Computed values

The band of the O-H stretch of weakly hydrogen-bonded OH bonded to Hf and Si (one mode per cell) at the reacting site after the step O-HfBr3* + H2S → O-HfBr2(SH)* + HBr (earlier: HfBr4 binds at O-H and loses Br as HBr) on hydroxylated (101) face of α-cristobalite SiO₂ with 4.9 OH nm⁻² present as single silanols (lateral cell size 1.6 nm²) was studied in DFT-PBEsol (remark: not checked against measurements; the product may have lower forms; rough, from few k-points), where its in-plane IR intensity per cell (x + y) equals 560 km/mol.